First-principles data

| compound | case | functional | remark | mean energy change per solute atom on segregation from its lowest-energy site in bulk CuAl2 (negative if trapped) [eV] |
|---|---|---|---|---|
| S at the asymmetric 31° grain boundary (-5 -3 4)/(-3 2 1) in θ-CuAl2 | lowest arrangement found, 3.63 solute atoms per nm² | PBEsol | not checked against measurements; the solute changed the boundary's structure; a lower structure may exist | -1.10 |